Computed values

Calculations on Bi2 Ca2 S1 Sr2 (space group I4/mmm) ([001] axis strained by -4.5%, remaining dimensions unchanged) with evGW0@r²SCAN yield a theoretical band-gap energy of 1.17 eV.
Calculations on alpha-AgGaO₂ (space group R3̄m) with WC yield an optical absorption threshold at 10 per micron of 2.848 eV, a reflectance (589 nm) of 22.77 %, a n(589 nm) of 2.825, an absorption index k at 589 nm of 0.015, a n(193 nm) of 1.319 and an absorption index k at 193 nm of 0.676.
Calculations on F6 Fe1 Ta1 (space group Fm3̄m) ([001] axis strained by +2%, remaining dimensions unchanged) with r2SCAN yield a net magnetization of 0.38 μ_B/atom.
Calculations on Ca1 Rh2 Y1 (space group Fm3̄m) with HSE12s+SOC yield an electronic density of states near the Fermi level (within about 0.2 eV) of 0.304 states/eV per atom and a Fermi velocity averaged over the Fermi surface of 8.801 10⁵ m/s.
With PBEsol, we obtain for ScCdGa (space group P-6m2) a formation energy of -0.43 eV per atom.
With r²SCAN+D3(BJ)-ATM, we obtain for ordered MgScMo₀.₅W₀.₅O₄ (space group C2/m) (+1.5% [010] uniaxial strain) (remark: not the ground state) a theoretical E_g^dir of 1.009 eV.
With r2SCAN, we obtain for Ag2 Ba1 Mg1 Si1 (space group I4̄m2) (cell parameters taken from BaMgAg₂Al) an average nearest-neighbour interatomic distance of 2.885 angstrom and a mean distance between the silicon site and the 4 closest atoms of 2.716 angstrom.
Calculations on ordered MnAs₁.₅P₂.₅ (space group P1) with r2SCAN yield a mean nearest-neighbour (NN) distance of arsenic for a coordination number of 4 of 2.341 angstrom.
Calculations on C4 Nb1 Ti2 W1 (space group P4mm) with PET-MAD-S 1.6 (machine-learned potential) (remark: without LO-TO splitting) yield a highest-frequency Γ mode without LO–TO splitting of 634 cm⁻¹.
Calculations on BaSrZn4 (space group Imm2) with r²SCAN+D3(BJ)+SOC yield an average volume per atom of 23.9 Å³ per atom.
With HSE06, we obtain for Ca8Cd3Ag (space group P422) a theoretical band-gap energy of 0.00 eV.
Calculations on Ba1 Cu3 Ni2 (space group P6/mmm) with PET-OMat-S (machine-learned potential) (remark: without LO-TO splitting) yield a highest-frequency Γ mode without LO–TO splitting of 239 cm⁻¹.